We ran r²SCAN+rVV10//rev-vdW-DF2 on cobalt monophosphide (CoP) in Pnma (remark: only collinear orders in a small cell were searched) and found that its net magnetic moment per formula unit is 0.28 μB and its largest atomic moment is 0.29 μB. When O47W17 in P2/m is calculated with optB88-vdW//rev-vdW-DF2 (remark: open d shells are described poorly without a U; only collinear orders in a small cell were searched), the net magnetic moment per formula unit is 0.94 μB and the largest atomic moment is 0.25 μB. We ran r²SCAN+rVV10//rev-vdW-DF2 on P4Ti7 in C2/m (remark: only collinear orders in a small cell were searched) and found that its net magnetic moment per formula unit is 0.47 μB and its largest atomic moment is 0.17 μB. When β-titanium trichloride is calculated with rev-vdW-DF2 (remark: has imaginary modes; open d shells are described poorly without a U; only collinear orders in a small cell were searched), the net magnetic moment per formula unit is 0.17 μB and the largest atomic moment is 0.14 μB.